Simulation summary

1. orthorhombic B<sub>2</sub>NP (No. 25): PBE+D3(BJ) volume 12.0 Å³/atom
2. monoclinic Bi<sub>4</sub>Sb<sub>2</sub>Te<sub>9</sub> (No. 12), (001) biaxial strain, ε = +3%: PBE+D3(BJ) volume 33.8 Å³/atom
3. orthorhombic GeSi<sub>3</sub> (No. 42): PBE volume 22.5 Å³/atom
4. rutile TiO<sub>2</sub>, ε_[100] = +1%, uniaxial: GW (G0W0 from PBEsol) computed smallest direct gap 3.362 eV; vs experiment: unstrained TiO2 (rutile, P42/mnm): smallest direct gap = 3.2 eV